Computed values

When the (010) facet of orthorhombic Hf₂TiIrO₈ (space group Cmm2, #35) (10.1-Å-thick slab) is calculated with r²SCAN, the density of states within about 0.2 eV of the Fermi level is 0.172 states/eV per atom, the spin polarisation near the Fermi level is -97.07 % and the largest spin moment on one atom is 0.685 μB.

We ran SCAN+rVV10 on the (100) facet of tetragonal YRh₂B₂C (space group I4/mmm, #139) (7.5-Å-thick slab) and found that its density of states within about 0.2 eV of the Fermi level is 0.298 states/eV per atom.

We ran GGA-PBEsol on the (11-20) surface of YSc2N (space group R-3m) (8.1 Å film) and found that its density of states within about 0.2 eV of the Fermi level is 1.042 states/eV per atom.

We ran GGA-PBEsol on a film, in (001) orientation, of Sc₂N (thickness: approx. 7 Å) and found that its density of states within about 0.2 eV of the Fermi level is 1.127 states/eV per atom.

We ran HSE on the (10-10) surface of ScPd4Ga2Al (space group R-3m) (5.1 Å film) and found that its density of states within about 0.2 eV of the Fermi level is 0.289 states/eV per atom.

When rhombohedral La₅NS₄ (space group R3̄m, #166) is calculated with r²SCAN, the density of states within about 0.2 eV of the Fermi level is 0.435 states/eV per atom.

When the (110) surface of Zr8C3N2 (space group C2/m) (16.7 Å film) is calculated with GGA-PBEsol, the density of states within about 0.2 eV of the Fermi level is 0.616 states/eV per atom.

We ran r²SCAN on the (100) facet of orthorhombic V₅Al (space group Cmmm, #65) (4.3-Å-thick slab) and found that its density of states within about 0.2 eV of the Fermi level is 1.138 states/eV per atom.

When the (100) facet of tetragonal Cu₈Ge (space group I4/mmm, #139) (7.6-Å-thick slab) is calculated with mBEEF, the density of states within about 0.2 eV of the Fermi level is 0.334 states/eV per atom.

We ran WC on the (110) facet of tetragonal Ti₂MnIn (space group P4/mmm, #123) (8.5-Å-thick slab) and found that its density of states within about 0.2 eV of the Fermi level is 0.796 states/eV per atom.

When rhombohedral CoPt₂Pd (space group R3̄m, #166) is calculated with PBEsol+SOC, the density of states within about 0.2 eV of the Fermi level is 1.084 states/eV per atom, the largest spin moment on one atom is 1.948 μB and the largest orbital moment on one atom, in size is 0.095 μB.

We ran optB88-vdW on the (110) surface of Ti3Mo (space group Imma) (6.8 Å film) and found that its density of states within about 0.2 eV of the Fermi level is 1.559 states/eV per atom.

We ran DFT-LDA on the (100) facet of monoclinic Sc₅GeTe₅ (space group C2/m, #12) (12.1-Å-thick slab) and found that its density of states within about 0.2 eV of the Fermi level is 0.436 states/eV per atom.

We ran HSE on the (010) surface of Y3RhPd2InSn2 (space group Amm2) (13.3 Å film) (remark: doubtful) and found that its density of states within about 0.2 eV of the Fermi level is 0.280 states/eV per atom.

We ran GGA-PBEsol on the (110) facet of orthorhombic Zr₃GeO (space group Cmcm, #63) (10.1-Å-thick slab) and found that its density of states within about 0.2 eV of the Fermi level is 0.729 states/eV per atom.

When the (110) surface of LaSc2In3 (space group P4/mmm) (10.2 Å film) is calculated with v2-sregTM, the density of states within about 0.2 eV of the Fermi level is 0.799 states/eV per atom.

We ran WC on the (101̄0) facet of hexagonal Sc₃PdAl₃Si₂ (space group P6̄2m, #189) (17.1-Å-thick slab) and found that its density of states within about 0.2 eV of the Fermi level is 0.392 states/eV per atom.

When the (010) surface of CaNi2P4 (space group Fddd) (4.6 Å film) is calculated with HISS (remark: doubtful), the density of states within about 0.2 eV of the Fermi level is 0.297 states/eV per atom.

We ran GGA-PBEsol on the (110) facet of tetragonal TiWN (space group I4₁md, #109) (6.0-Å-thick slab) and found that its density of states within about 0.2 eV of the Fermi level is 0.828 states/eV per atom.

We ran GGA-PBEsol on the (110) facet of tetragonal RuPt₈ (space group I4/mmm, #139) (17.6-Å-thick slab) and found that its density of states within about 0.2 eV of the Fermi level is 1.776 states/eV per atom.

When the (110) facet of tetragonal Hf₃Au₅ (space group P4/mmm, #123) (9.9-Å-thick slab) is calculated with DFT-LDA, the density of states within about 0.2 eV of the Fermi level is 0.548 states/eV per atom.

We ran rev-vdW-DF2 on a film, in (112̄0) orientation, of PdSe (thickness: approx. 11 Å) and found that its density of states within about 0.2 eV of the Fermi level is 0.472 states/eV per atom.

When a film, in (0001) orientation, of MgAg₃Zn₃ (approximately 9 Å thick, indexed in the ordered unit cell, with Cu on the outermost Ag sites) is calculated with GGA-PBEsol (remark: doubtful), the density of states within about 0.2 eV of the Fermi level is 0.478 states/eV per atom.

When cubic PdNiIn₂ (space group Fm3̄m, #225) is calculated with GGA-PBEsol, the density of states within about 0.2 eV of the Fermi level is 0.394 states/eV per atom, the mean Fermi velocity is 8.801 10⁵ m/s, the shear modulus (Hill average) is 33.94 GPa, the Young's modulus (Hill average) is 94.09 GPa, the elastic constant C11 is 157.5 GPa and the elastic constant C12 is 127.5 GPa.